Calculated properties

gas-phase reaction SnF4(NHMe2) → SnF4 + HNMe2 / CCSD(T)//PBE0-D3(BJ) (remark: not checked against measurements) / bond dissociation enthalpy (BDE) at 298 K: 141.5 kJ mol⁻¹
added Cu atom in a-TaN, initial guess: largest voids, structure relaxed, mean across sites / r2SCAN (remark: this method missed its lab check; a learned potential made the glass; single hops understate the barrier to diffusion) / lowest barrier for a single hop: 1.70 eV / dissolution energy at the saddle point of the lowest-barrier hop, relative to bulk Cu: 2.78 eV
bare TiN(100), bis(cyclopentadienyl)ruthenium adsorbed on a full inhibitor layer of pyridine (bound by pyridine → C5H4N* + ½ H2; 4.5 per nm²), less one molecule per cell,, 1.78 nm² cell / transition-state theory on optB88-vdW//r2SCAN+rVV10 (remark: not checked against measurements; with estimated vibrations) / activation energy of non-dissociative desorption at 250 °C (Arrhenius): 0.61 eV / log10 of the rate coefficient for molecular desorption in s⁻¹ at 150 °C: 9.0 / log10 of the rate coefficient for molecular desorption in s⁻¹ at 250 °C: 10.4 / log10 of the rate coefficient for molecular desorption in s⁻¹ at 350 °C: 11.4
perovskite CaHfO3, (001) film at -2% biaxial strain, space group P21/m, pseudocubic axes a ≤ b, single domain at 0 K and fixed strain / r2SCAN+rVV10 with PBEsol's Born charges and ε∞ (remark: not checked against measurements) / secant permittivity along the film normal between ±1 MV/cm: 27.2 / induced polarization along the film normal at E = 1 MV/cm: 2.32 μC cm⁻² / dielectric energy storage density under a field of 1 MV/cm perpendicular to the film: 1.16 J/cm³
Ruddlesden-Popper phase Ca2TiO4, (001) thin film, 0% biaxial epitaxial strain, Pbca symmetry / r2SCAN+rVV10 (remark: not checked against measurements) / strain energy with respect to the stress-free structure: 0.6 meV per formula unit / mean in-plane stress (positive for tension): 0.0 GPa
adsorbate-free CoSi2(111) cut to expose an intact Si-Co-Si sandwich layer, Cl atom (in CH3Cl2Si; bonded to Si, and to Si of the surface) of reacted SiMeCl3 (split into CH3Cl2Si (on Co and Si) and Cl (on Co and Si)), θ = 0.91 nm⁻² / PBEsol ΔSCF on r2SCAN+rVV10 geometries (remark: its lab check passed, but had no case like this; other products may be lower) / Cl 2p3/2 core-electron binding energy (CEBE) from EF on a scale anchored to one measured line: 199.04 eV
clean tungsten (110) surface, reaction B2H6 → H* + B2H5* (dissociative adsorption), A = 1.13 nm² per surface cell / r2SCAN+rVV10 (remark: other bonds change too; the saddle covers only a later part of the step) / TS bond length of the B–H bond that is cleaved: 1.68 angstrom / lower bound on the imaginary frequency of the transition state: 427 1/cm
gaseous Mn(allyl), name: (allyl)manganese / binary-encounter-Bethe (BEB) theory on Hartree-Fock orbitals with an ωB97M-V threshold (remark: not checked against measurements; Hartree-Fock's electronic state may differ from DFT's) / 50 eV total electron ionisation (EI) cross-section: 11.0 Å² / 70 eV total electron ionisation (EI) cross-section: 11.3 Å² / 100 eV total electron ionisation (EI) cross-section: 10.9 Å² / 200 eV total electron ionisation (EI) cross-section: 8.66 Å² / 500 eV total electron ionisation (EI) cross-section: 5.18 Å² / 1000 eV total electron ionisation (EI) cross-section: 3.18 Å²
O-deficient, Y-doped monoclinic ZrO2 (P21/c), 6.25% of cation sites holding Y and 1.56% of O sites empty for charge neutrality, coherent with the (001) plane of the polar phase at -2% biaxial strain, in its own most stable orientation, one SQS supercell (Zr30Y2O63) / HSE06 on r2SCAN+rVV10 geometries (remark: not checked against measurements) / highest occupied electronic level measured from that of the polar Pca2_1 film, with energies lined up at the anions: -0.14 eV / E_CBM − E_CBM(polar Pca21 film), aligned at the anions: 0.19 eV
Mo(110) (clean surface), reaction MoCl5 → MoCl4* + Cl* at a full inhibitor layer of trimethylamine (bound by NMe3 → C3H8N* + ½ H2; 3.3 per nm²), less one molecule per cell,, lateral cell area 1.54 nm², under 10 Pa of gas / transition-state theory on r2SCAN+rVV10 (remark: not checked against measurements; from a constrained structure, not a true saddle; other bonds change too; with estimated vibrations) / log10 of the net rate per site in s⁻¹ at 250 °C, ignoring competing reactions: 4.1 / log10 of the net rate per site in s⁻¹ at 400 °C, ignoring competing reactions: 4.1 / log10 of the net rate per site in s⁻¹ at 550 °C, ignoring competing reactions: 4.0
reaction Al(CH2CHCH2)(N(CH3)2)2* → Al(N(CH3)2)2* + CH2CHCH2* on Al/Co-terminated CoAl(110) / harmonic transition-state theory on rev-vdW-DF2 (remark: this method missed its lab check on barriers) / base-10 logarithm of the per-site reverse rate constant in s⁻¹ at 300 °C and unit coverages: 6.3 / log10 of the reaction probability per gas-surface collision at 300 °C: 0.0
hydroxylated (0001) surface of α-Al2O3 at a bridging OH coverage of 15.3 nm⁻², band of the bend of OH bonded to two Al and Hf (the 3rd highest in wavenumber of 3 such; one mode per cell) at the reacting site after the step O-H* + O-HfCl3* → (O)2HfCl2* + HCl (earlier: HfCl4 binds at O-H and loses Cl as HCl), in-plane cell area of 1.4 nm² / PBEsol (remark: such values missed their lab check in r2SCAN+rVV10; the product may have lower forms) / vibrational frequency in the harmonic approximation: 739 1/cm
beta-Ga2O3, Pt-on-Ga substitution (Pt_Ga), Ga sublattice position coordinated by 6 O atoms, mean separation 2.00 Å, total spin magnetization 1 μB (charge state 0), 0 μB (charge state -1) / HSE06 (remark: a lower electronic state was found; the host also self-traps holes; such energies were too low in their lab check) / vertical PL energy, valence band hole captured by the defect at q = -1: 2.56 eV
NH adsorbed on hydroxylated α-cristobalite SiO2(101) with 4.9 single Si–OH groups per nm², intact molecule, surface coverage 0.61 nm^-2 / ωB97M-V//r2SCAN+rVV10 (remark: the same calculation in r2SCAN+rVV10 missed its lab check; at best metastable, as a reacted form is lower in r2SCAN+rVV10) / binding energy to the surface (negative if bound): -0.33 eV
amorphous InGaZnO4 with a low mass density of 4.75 g cm⁻³, Ga atom (bonded to 4 O; 3.71 Å from the defect) at interstitial H (charge -1; as H on metal; nearest metals In at 1.7 Å, Zn at 3.2 Å, Ga at 3.4 Å, Ga at 3.7 Å and Zn at 3.8 Å) / r2SCAN (remark: not checked against measurements; a learned potential made the glass; usually not the lowest form at this charge; without the cell's charged background, about 0.2 eV higher per unit of positive charge; with the core hole its sign may differ) / initial-state chemical shift of the Ga 1s binding energy from its mean in the defect-free film: -0.35 eV / initial-state Ga 1s core-level binding energy shift relative to the same atom in the defect-free structure: -0.20 eV
gaseous MoO2(acac), name: (acetylacetonato)dioxomolybdenum / ωB97M-V//ωB97X-D3(BJ) / cation energy change on optimisation from the neutral molecule's geometry: -0.55 eV